{"formula": "Si(111), with one H on each top Si atom", "case": "reaction Si-H* + HfCl4 → Si-HfCl3* + HCl (ligand exchange on a hydrogen-ended surface), 1.15 nm² cell", "xc": "r²SCAN+rVV10", "zero-point vibrational energy (ZPVE) correction to the barrier height, measured from the adsorbed state [eV]": -0.06, "zero-point correction to ETS, with the separated reactants as the zero of energy [eV]": -0.05, "change in the pre-reaction adsorption energy on including ZPE [eV]": 0.00, "change in the reaction energy on including ZPE, for separated reactants going to separated products [eV]": -0.04}
{"formula": "O-precovered Ru(0001) (0.25 ML, hcp sites, 2×2)", "case": "O atom (bonded to C, and to Ru of the surface) of intact adsorbed MeCHO, surface concentration Γ = 0.99 nm⁻²", "xc": "r²SCAN ΔSCF on r²SCAN+rVV10 geometries", "remark": "not checked against measurements", "core-level O 1s binding-energy shift (relative to O bonded to C in gaseous MeCHO, after adding the adsorbate-free surface's work function) [eV]": -1.16, "initial-state part of the O 1s shift (relative to O bonded to C in gaseous MeCHO, after adding the adsorbate-free surface's work function) [eV]": 2.64, "final-state (screening) part of the O 1s shift (relative to O bonded to C in gaseous MeCHO, after adding the adsorbate-free surface's work function) [eV]": -3.80}
{"formula": "bare (110) face of RuAl", "case": "surface Al atom (bonded to 6 Ru and 3 Al, and to Cl of the adsorbate; level with the adsorbate-free surface's top heavy atom) beside reacted WOCl4 (split into Cl3OW (on Al and Ru) and Cl (on Al and Ru)), surface concentration Γ = 1.00 nm⁻²", "xc": "r²SCAN on r²SCAN+rVV10 geometries", "remark": "other products may be lower", "Bader effective charge of aluminum in the ground state [e]": 1.89, "net Bader charge of the core-ionized aluminum atom, core-hole charge included [e]": 0.57}
{"formula": "gas-phase LaCl2(SH) fragmentation yielding LaCl2 and SH", "xc": "CCSD(T)//ωB97X-D3(BJ)", "remark": "not checked against measurements", "bond dissociation energy (BDE) at 0 K [eV]": 3.97}
{"formula": "gaseous IrF2Cl⁻", "case": "doublet, anion of: chlorodifluoroiridium", "xc": "r²SCAN-D4//ωB97X-D3(BJ)", "remark": "a ground state's spin is unsure", "electronic energy of the quartet relative to the doublet [eV]": -0.10}
{"formula": "S substituting for Al at the metastable form of the coincidence interface of Al-terminated θ-CuAl2(001) with Ta-terminated WC-type TaN(0001)", "case": "substitutional at the most loosely packed Al site, 1.08 nm² per solute, 3:15 supercell matching, rotation 15°, in-plane strain in TaN of 0.1% and -3.7%", "xc": "DFT-r2SCAN", "remark": "not checked against measurements; an idealized interface, with no sites tried inside the TaN; the clean interface may be only metastable", "energy change on moving the solute from a substitutional site in bulk CuAl2 to the segregation site [eV]": -0.93}
{"formula": "the reaction PF3* → PF2* + F* on Mo(110)", "xc": "harmonic transition-state theory on r²SCAN+rVV10//rev-vdW-DF2", "remark": "the same calculation in rev-vdW-DF2 missed its lab check on barriers", "log₁₀ of the forward rate constant kf (s⁻¹) at 200 °C": 9.7, "log₁₀ of the forward rate constant kf (s⁻¹) at 300 °C": 10.3, "log₁₀ of the forward rate constant kf (s⁻¹) at 400 °C": 10.7, "log₁₀(k_−1/s⁻¹), reverse step, per site with θ = 1 for each reacting adsorbate, T = 300 °C": 0.1, "log10 of the reactive sticking probability at 300 °C": 0.0}
{"formula": "CF2 on clean anatase TiO2(101)", "case": "molecularly adsorbed at 0.86 per nm²", "xc": "r²SCAN+rVV10", "remark": "at best metastable, as a reacted form is lower in r2SCAN+rVV10", "deformation energy of the substrate [eV]": 1.17, "molecular deformation energy on adsorption [eV]": 0.12, "ΔE_int of the deformed adsorbate and slab [eV]": -2.90, "nonlocal dispersion component of E_ads [eV]": -0.17, "change in zero-point energy upon adsorption [eV]": 0.11, "ω_max of the adsorbate (harmonic) [cm^-1]": 1155}